Simulation summary

Mg5Ga4Ge (magnesium gallium germanide) (P4/mmm) by r2SCAN => ratio of absorption cross-section to particle volume for a small sphere suspended in water at wavelengths of 400 to 700 nm 10 μm²/μm³, ratio of absorption cross-section to particle volume for a small sphere suspended in water at wavelengths of 700 to 1350 nm 1.1 μm²/μm³
Mg2AgAu4In intermetallic (R-3m) by r2SCAN => ratio of absorption cross-section to particle volume for a small sphere suspended in water at wavelengths of 400 to 700 nm 10 μm²/μm³, ratio of absorption cross-section to particle volume for a small sphere suspended in water at wavelengths of 700 to 1350 nm 2.7 μm²/μm³
Ba3Pt7In2 intermetallic (R-3m) by r2SCAN => ratio of absorption cross-section to particle volume for a small sphere suspended in water at wavelengths of 400 to 700 nm 20 μm²/μm³, ratio of absorption cross-section to particle volume for a small sphere suspended in water at wavelengths of 700 to 1350 nm 5.1 μm²/μm³
Sc6AuC4 (scandium gold carbide) (Cmcm) by r2SCAN => ratio of absorption cross-section to particle volume for a small sphere suspended in water at wavelengths of 400 to 700 nm 19 μm²/μm³, ratio of absorption cross-section to particle volume for a small sphere suspended in water at wavelengths of 700 to 1350 nm 5.7 μm²/μm³
MnFe3 (P63/mmc) by r2SCAN => ratio of absorption cross-section to particle volume for a small sphere suspended in water at wavelengths of 400 to 700 nm 11 μm²/μm³, ratio of absorption cross-section to particle volume for a small sphere suspended in water at wavelengths of 700 to 1350 nm 3.7 μm²/μm³
Gd3ScO (gadolinium scandium oxide) (Pm-3m) by r2SCAN => ratio of absorption cross-section to particle volume for a small sphere suspended in water at wavelengths of 400 to 700 nm 23 μm²/μm³, ratio of absorption cross-section to particle volume for a small sphere suspended in water at wavelengths of 700 to 1350 nm 6.2 μm²/μm³
Nb4GaGe (niobium gallium germanide) (P4/mcc) by r2SCAN => ratio of absorption cross-section to particle volume for a small sphere suspended in water at wavelengths of 400 to 700 nm 12 μm²/μm³, ratio of absorption cross-section to particle volume for a small sphere suspended in water at wavelengths of 700 to 1350 nm 4.4 μm²/μm³
MgSnSb (magnesium tin antimonide) (Cm) by r²SCAN+rVV10 => ratio of absorption cross-section to particle volume for a small sphere suspended in water at wavelengths of 400 to 700 nm 6.6 μm²/μm³, ratio of absorption cross-section to particle volume for a small sphere suspended in water at wavelengths of 700 to 1350 nm 2.5 μm²/μm³